DFT results

1. pristine Al(111), ordered monolayer of the sulfonic acid C4H10O3S (R-SO3H → RSO3* + ½ H2, R = butyl), Γ = 4.84 molecules nm⁻², 1/cell: rev-vdW-DF2 (remark: this kind of calculation missed its lab check; such tilts were far too large) chain tilt θt away from the perpendicular to the surface 38 degrees